Computed values

| Crystal | Space group | System | Functional | Remark | Equilibrium E_a for diffusion via vacancies, from the ground-state site [eV] |
|---|---|---|---|---|---|
| Os | P63/mmc | dissolved Nb | RPBE on r2SCAN geometries | the same calculation in r2SCAN missed its lab check on differences between solutes | 5.88 |